DFT results

Al$_4$N$_2$PSb (Amm2, #38); DFT-PBEsol; near-Fermi-level density of states (DOS, window half-width ≈ 0.4 eV): 0.275 states/eV per atom
Y3AgIn3Ge2 (P31m), neutral Ag interstitial, 27-atom cell; DFT-r2SCAN; near-Fermi-level density of states (DOS, window half-width ≈ 0.4 eV): 0.420 states/eV per atom
CaMg$_5$Cu$_2$ (Immm, #71); optB88-vdW; near-Fermi-level density of states (DOS, window half-width ≈ 0.4 eV): 0.481 states/eV per atom
Sc$_6$Sn$_2$Si (P31m, #157), Ti-on-Sc substitution (12-fold site), 1 out of 18; DFT-r2SCAN; near-Fermi-level density of states (DOS, window half-width ≈ 0.4 eV): 0.649 states/eV per atom; near-E$_F$ spin polarization: -10.47 %; total magnetic moment per cell: 16.82 μB; largest single-site spin moment (m$_{max}$): 1.308 μB
Zr$_4$Ti$_3$N$_7$ (P$\bar{1}$, #2); HISS; near-Fermi-level density of states (DOS, window half-width ≈ 0.4 eV): 0.304 states/eV per atom
Y$_2$Pd$_5$Si$_2$ (P4/mmm, #123), Sn-on-Si substitution, 1 out of 8; N12; near-Fermi-level density of states (DOS, window half-width ≈ 0.4 eV): 0.345 states/eV per atom
NiAgCu$_2$In$_2$ (P3m1, #156), Au-on-Ag substitution, 1 out of 6; SCAN+rVV10; near-Fermi-level density of states (DOS, window half-width ≈ 0.4 eV): 0.331 states/eV per atom
HfZn$_3$Ga$_3$ (R$\bar{3}$m, #166), Ni-on-Zn substitution, with 16.7% nickel; DFT-HSE06; near-Fermi-level density of states (DOS, window half-width ≈ 0.4 eV): 0.362 states/eV per atom
Ru$_2$Cu$_7$Al$_3$ (P3m1, #156); DFT-HSE06; near-Fermi-level density of states (DOS, window half-width ≈ 0.4 eV): 0.319 states/eV per atom
BaMgGe (P4/nmm, #129); optB88-vdW; near-Fermi-level density of states (DOS, window half-width ≈ 0.4 eV): 0.150 states/eV per atom
FePd$_2$Ni$_5$ (I4/mmm, #139); DFT-HSE06 (remark: doubtful: the run may have ended in a false, metastable or unconverged electronic or spin state); near-Fermi-level density of states (DOS, window half-width ≈ 0.4 eV): 0.316 states/eV per atom; near-E$_F$ spin polarization: -30.79 %; largest single-site spin moment (m$_{max}$): 3.506 μB
cubic Laves phase HfCr$_2$, neutral vacancy on the Hf sublattice, 24-atom simulation cell; DFT-PBEsol; near-Fermi-level density of states (DOS, window half-width ≈ 0.4 eV): 1.068 states/eV per atom
SrRhAs (P63/mmc); r2SCAN+SOC; near-Fermi-level density of states (DOS, window half-width ≈ 0.4 eV): 0.763 states/eV per atom
Ba2HfNbO6 (I4/mmm), phosphorus substitutional on oxygen (P(O)), site fraction 1/18; DFT-PBEsol; near-Fermi-level density of states (DOS, window half-width ≈ 0.4 eV): 0.193 states/eV per atom
CaScZn$_4$ (F$\bar{4}$3m, #216), Hg-on-Zn substitution, 1 out of 16; DFT-HSE06; near-Fermi-level density of states (DOS, window half-width ≈ 0.4 eV): 0.414 states/eV per atom
RuPt4Pd3 (I4/mmm); DFT-HSE06; near-Fermi-level density of states (DOS, window half-width ≈ 0.4 eV): 1.043 states/eV per atom
Y$_6$NiSn$_2$ (P$\bar{6}$2m, #189), Pb-on-Sn substitution, 1 out of 6; DFT-PBEsol; near-Fermi-level density of states (DOS, window half-width ≈ 0.4 eV): 1.234 states/eV per atom
Pt$_3$In$_2$ (P6$_3$/mmc, #194), Mg-on-In substitution (site 1 of 3), 1 out of 16; DFT-r2SCAN; near-Fermi-level density of states (DOS, window half-width ≈ 0.4 eV): 0.250 states/eV per atom
CaLa$_2$CoBi (P2/m, #10), Ba-on-La substitution, 1 out of 12; vdW-DF-C09; near-Fermi-level density of states (DOS, window half-width ≈ 0.4 eV): 0.597 states/eV per atom
Ru5Rh2Al7 (P2/m), Cu substituting for Ru (site 2 of 3), 1 in 10; r2SCAN+SOC; near-Fermi-level density of states (DOS, window half-width ≈ 0.4 eV): 0.479 states/eV per atom
FeNi$_3$P$_2$ (C2/c, #15), neutral vacancy on the Ni sublattice (6-fold site), 24-atom simulation cell; DFT-PBEsol; near-Fermi-level density of states (DOS, window half-width ≈ 0.4 eV): 0.509 states/eV per atom
La$_9$In$_3$C$_2$ (P$\bar{3}$m1, #164), neutral interstitial In, 28-atom simulation cell; HSE12s; near-Fermi-level density of states (DOS, window half-width ≈ 0.4 eV): 0.634 states/eV per atom
Sc3Hf4Zr4 (P-1), neutral Hf vacancy (next to 6 Hf, 1 Sc and 5 Zr), 44-atom cell; SG4; near-Fermi-level density of states (DOS, window half-width ≈ 0.4 eV): 1.396 states/eV per atom
Hf3SSeTe4 (P3m1), neutral hafnium vacancy defect (Vac(Hf)) (next to 3 S), supercell size: 36 atoms; rVV10 (remark: doubtful: the cell, or its vacuum, may be too small for this result); near-Fermi-level density of states (DOS, window half-width ≈ 0.4 eV): 0.268 states/eV per atom